Calculated properties

r2SCAN+U+rVV10 run on dipotassium hexafluorotitanate (space group P-3m1, no. 164), (10-10) surface finished: surface energy = 0.34 J m-2
r²SCAN run on Hf8N5 (space group P-4m2, no. 115), (100) surface finished: surface energy = 1.78 J m-2
r²SCAN run on GaSb2Sm (space group C222_1, no. 20), (151) surface finished: surface energy = 0.72 J m-2
r2SCAN+rVV10 run on O6PtSr3Zn (space group R-3c, no. 167), (10-11) surface (remark: may be polar) finished: surface energy = 1.50 J m-2
r²SCAN run on wurtzite manganese monoselenide, (10-10) surface finished: surface energy = 0.45 J m-2
r²SCAN run on Al4PdTi3 (space group P4/mmm, no. 123), (001) surface finished: surface energy = 2.06 J m-2
r2SCAN+rVV10 run on TaW7 (space group P4/mmm, no. 123), (113) surface finished: surface energy = 4.20 J m-2
r²SCAN run on Y4CN (space group Imma), (001) surface finished: surface energy = 0.98 J m-2